A Ga atom (with a share of the trapped electrons; neighbours O at 1.88, 1.90 and 1.92 Å; nearest metal In at 2.58 Å; 1.55 Å from the defect) at an O vacancy with one H 4.2 Å away (charge -1; as H on metal; the missing O was bonded to 1 In and 3 Zn; the metals nearest to the vacant site are Ga at 1.5 Å, In at 1.8 Å, Zn at 2.5 Å, Zn at 2.6 Å and Zn at 3.3 Å) in a-In–Ga–Zn–O with cation ratio In:Ga:Zn = 1:1:4 was studied in HSE06 on r²SCAN geometries (remark: such values missed their lab check; a learned potential made the glass; metals trap two of the electrons, and in HSE06 such forms are almost never as stable as charge +1), where its quadrupole interaction constant C_Q of the ⁷¹Ga nucleus equals -22.7 MHz and its electric field gradient asymmetry parameter equals 0.72.